Simulation summary

formula; system; method; remark; binding energy offset of the arsenic 3d5/2 photoemission peak from the substrate's own peak [eV]
bare GaAs(110); "surface As atom (bonded to 3 Ga, and to Al of the adsorbate; 0.2 Å below the adsorbate-free surface's top heavy atom) beside intact adsorbed AlMe2(OiPr), coverage 0.74 per nm²"; HSE06 ΔSCF on r²SCAN+rVV10 geometries; its lab check passed, but had no case like this; 0.13